The point defect Cl_i in Ga4TiO8 (C2/m) was studied in the study of a defect (r2SCAN, against HSE06's band edges), where its mid-gap defect formation energy in the most favourable chemical-potential limit equals 3.03 eV and its E_f(Cl_i) at E_F = E_VBM + E_g/2 with μ_Cl at its elemental value equals 1.83 eV. Within r2SCAN+U, MgWF6 (R-3) is found to have a modulus of elasticity in shear of 17 GPa and a Young's modulus E of 40 GPa. Within r2SCAN, the (301) surface of Sr2SiO4 (distrontium silicate) (Pnma) is found to have a surface energy σ of 0.98 J/m². LiNiN (Pmc2_1) was studied in r2SCAN, where its formation energy per atom equals -0.11 eV atom⁻¹. ErNbSi (P4/nmm) was studied in r2SCAN (remark: 4f moments left out), where its maximum local moment m_max equals 0.19 Bohr magnetons, its volume magnetization μ_0M equals 0.12 T and its magnitude of the spin polarization at the Fermi level equals 26 %. Within HSE06, HoAgTe2 (P-42_1m) (remark: 4f levels left out) is found to have a calculated minimum vertical gap between the valence and conduction bands of 1.45 eV. K2ZnSnSe4 (I-42m) was studied in HSE06, where its calculated minimum vertical gap between the valence and conduction bands equals 2.81 eV and its calculated band gap in the presence of spin-orbit coupling equals 2.67 eV. The (12-32) surface of Cu3RuO6 (R-3) was studied in r2SCAN, where its H2O adsorption energy using the regularized-restored SCAN (r²SCAN) functional equals -0.89 eV, its NH3 adsorption energy using the regularized-restored SCAN (r²SCAN) functional equals -1.36 eV and its E_ads(H2O) − E_ads(NH3) (r2SCAN) equals 0.47 eV. Within r2SCAN, Ag2ZnSiS4 (Pc) is found to have an electron DOS mass of 0.23 m_e, a hole density-of-states effective mass of 1.09 m_e, a minimum energy separation to the next conduction band for states near the CBM of 1.00 eV, a m*_e along the lightest axis of 0.21 m_e, an electron effective mass in the heaviest direction of 0.26 m_e and an energy of the lowest opposite-spin conduction state above the conduction band minimum of 0.00 eV. Ba3Pd2Zn3 (Cmcm) was studied in r2SCAN, where its formation energy per atom equals -0.45 eV atom⁻¹. When PbSeO3 (P21/m) is measured, the band gap is 3.17 eV. molybdomenite (lead(II) selenite) was studied in HSE06, where its calculated minimum vertical gap between the valence and conduction bands equals 4.03 eV. In2V2O7(111) surface (C2/m) was studied in r2SCAN+U+rVV10, where its surface energy σ equals 1.17 J/m². Within RPBE, Pb6Se5(10-1) surface (C2/m) (remark: relaxed again to a volume 9% larger than its try's) is found to have a RPBE-calculated adsorption energy E_ads for CO of -0.03 eV. TiSn4O10 (P-1) was studied in HSE06, where its net magnetic moment μ equals 0.00 Bohr magnetons per atom. Within r2SCAN+rVV10, against HSE06's band edges, the point defect Be_Al in CaAl2Br8 (C2/m) is found to have a depth of the defect's deepest level from the nearer band edge of 1.42 eV, a donor ionization energy of 4.89 eV, an acceptor ionization energy of 1.42 eV, a classical barrier for nonradiative carrier capture of 1.35 eV and an acceptor-related emission peak energy of 2.57 eV. Within spin-polarised G0W0 from r2SCAN, Ba2NiWO6 (barium nickel tungstate) (Fm-3m) (start: r²SCAN) is found to have an E(lowest empty d) − E_CBM (G0W0, r2SCAN starting point) of 0.00 eV. The point defect H_i in SnGe2Si (I-42d) was studied in the study of a defect in HSE06 (with r2SCAN's lattice and size correction), where its HSE06 defect acceptor level above the VBM equals 0.44 eV and its deepest defect transition level measured from the nearer of the VBM and CBM (HSE06) equals 0.44 eV. In experiments on MnTe (P63/mmc), the bulk modulus is 54 GPa. rock-salt manganese monotelluride (Fm-3m) was studied in r2SCAN, where its compression modulus equals 56 GPa. Al10Ge2O19 (Cmc21) was studied in HSE06, where its calculated minimum vertical gap between the valence and conduction bands equals 4.21 eV. chalcopyrite BeSiAs2 was studied in HSE06, where its formation energy per atom equals -0.29 eV atom⁻¹. Within r2SCAN, BaNiAl4 (Cmcm) is found to have a density ρ of 4.17 g cm⁻³, an energy above the convex hull of competing phases of 177 meV atom⁻¹, a cohesive energy of 3.77 eV atom⁻¹ and a density of states at the Fermi level of 0.35 per eV per atom. Ni2Te (Cmcm) was studied in r2SCAN+rVV10, where its density ρ equals 7.79 g cm⁻³, its energy above the convex hull of competing phases equals 65 meV atom⁻¹, its cohesive energy equals 4.18 eV atom⁻¹ and its density of states at the Fermi level equals 0.69 per eV per atom. Within r2SCAN, LiAgGa2S4 (Pc) is found to have a net magnetic moment μ of 0.00 Bohr magnetons per atom. Dilute-limit Ta incorporation in Hf3GaC2 (P6_3/mmc) was studied in r2SCAN, where its enthalpy of solution of Ta equals -0.76 eV, its enthalpy of solution of Ta at saturation equals -0.11 eV and its misfit volume of Ta equals -3.7 Å^3. Within r2SCAN, BaLa2O2 (I4/mmm) (no spin) is found to have a volume per atom of 34.9 A^3/atom. Nb3Mo3SnSi (R3) was studied in r2SCAN, where its volume per atom equals 16.5 A^3/atom. Within RPBE, Ho2Ni2Al(112) surface (Immm) is found to have a non-dissociative N2 adsorption energy with the RPBE functional of -0.61 eV. antiperovskite Ca3SbN (temperature: 300) was studied in PET-OMAD, anharmonic (SCPH), on a structure that the potential relaxed and DFT didn't, where its σ^A (300 K, SCPH, MLIP, no zero-point motion) equals 0.19. CaAs2O6 (P-31m) (no spin) was studied in r2SCAN+U, where its calculated minimum vertical gap between the valence and conduction bands equals 4.81 eV. Within r2SCAN, Ni5GeAs (P4/mmm) is found to have a modulus of elasticity in shear of 65 GPa and a Young's modulus E of 175 GPa. TiSn2O6 (P4_2/mnm) was studied in r2SCAN+rVV10, where its modulus of elasticity in shear equals 104 GPa and its Young's modulus E equals 270 GPa. Within r2SCAN, Ag2BeSiSe4 (I-4) is found to have a density ρ of 5.29 g cm⁻³, an energy above the convex hull of competing phases of 17 meV atom⁻¹ and a cohesive energy of 3.52 eV atom⁻¹.